GaCuSi2As4 (Pc, no. 7) by r2SCAN, averaged at 300 K -> average hole effective mass 0.58 m_0
LiBTe2 (I-42d) by G0W0 with spin-orbit coupling -> computed energy gap 2.15 eV
ordered Ta0.5Nb0.5O2Cl (P21/m, no. 11), start: r²SCAN by GW (G₀W₀@r2SCAN) -> computed energy gap 3.86 eV
GaLiGeSe4 (I-4, no. 82) by DD-r2SCANH with spin-orbit coupling -> energy by which the lowest direct gap exceeds the band gap with the DD-r2SCANH functional 0.15 eV